DFT results

Pt₂MnSe₆ in C2/m, spins ferromagnetic by rev-vdW-DF2 -> largest spin moment on one atom 3.016 μB
V₃TiO₈ in Pm, +3.6% shear strain between [100] and [010] by HSEsol -> largest spin moment on one atom 1.051 μB
VTaSnS₆ in P-31m by HSE12s (remark: not the ground state) -> largest spin moment on one atom 1.773 μB
MnSc₂TeO₈ in Cmmm, spins ferromagnetic by LDA+U -> largest spin moment on one atom 2.803 μB
MgEu₂H₆ in P-3m1 by LDA+U -> largest spin moment on one atom 6.738 μB
MnTiF6 in R-3 by LDA+U -> largest spin moment on one atom 4.530 μB
ZrMnY₂S₆ in R3, spins parallel by GAM -> largest spin moment on one atom 4.466 μB
CaMn2O5 in Pmmn by DFT-r2SCAN (remark: not the ground state) -> largest spin moment on one atom 2.744 μB
IrBaK₂O₄ in I-4m2 by DFT-r2SCAN -> largest spin moment on one atom 1.669 μB
TaRuPb₂O₆ in P4/mmm, at 10 GPa by DFT-HSE06 -> largest spin moment on one atom 0.768 μB
MnPdO4 in P21/c by DFT-PBEsol -> largest spin moment on one atom 2.437 μB
copper(II) molybdate in Cmcm by DFT-r2SCAN -> largest spin moment on one atom 0.688 μB
EuOBr in P4/nmm, +1.6% uniaxial strain along [001] by HSE06+D3(BJ) -> largest spin moment on one atom 5.913 μB
AgRuF₆ in R-3 by PBEsol0 -> largest spin moment on one atom 2.253 μB
CoMnF₆ in R-3 by DFT-HSE06 (remark: not the ground state) -> largest spin moment on one atom 2.728 μB
ferric iodide in P6₃/mcm, on the lattice of RuI3 by DFT-HSE06 -> largest spin moment on one atom 3.776 μB
Li2InNiF8 in Cmmm by TASK -> largest spin moment on one atom 2.211 μB
manganese disulfide in P6₃mc, spins 90° spiral by DFT (LDA) -> largest spin moment on one atom 2.169 μB, energy relative to the parallel start -4.226 meV per Mn atom; vs measured: MnS2 (Pa-3): ordered moment = 5 μB (for Mn, 4.2 K)
NiNb₇ in Im-3m, on the lattice of V7Ni by BEEF-vdW -> largest spin moment on one atom 0.000 μB, Poisson's ratio (Hill average) 0.361, longitudinal speed of sound in a polycrystal 7.418 km/s, transverse speed of sound in a polycrystal 3.461 km/s, elastic Debye temperature 492.8 K
Li3CrO8 in I-42m by PBEsol+SOC -> largest spin moment on one atom 1.040 μB, largest orbital moment on one atom, in size 0.024 μB
fergusonite gadolinium niobate, +2% uniaxial strain along [010] by PBE0 -> largest spin moment on one atom 6.939 μB
Mg3Mn3Se2Te4 in P3m1 by DFT-PBEsol -> largest spin moment on one atom 4.164 μB
SnFeLaBaO₆ in Pc by r2SCAN+rVV10 (remark: not the ground state) -> largest spin moment on one atom 4.039 μB
Sn₃V₂S₆Se₄ in P3m1, +3% uniaxial strain along [11-20] by HSE06+D3(BJ) -> largest spin moment on one atom 1.381 μB